compound; symmetry; functional; volume [Å^3/atom]
orthorhombic TaRuB; Pmma; PBE; 12
orthorhombic SrBiO2Cl; Cmcm; HSE06; 20